Computed values

Calculations on Mn3 Ti2 V6 Zr1 [Immm] with rev-vdW-DF2 (remark: doubtful: it includes the strain energy of another functional's geometry) yield a mixing energy relative to TiV2Mn and ZrV2Mn in the Immm structure of 3.289 meV/atom.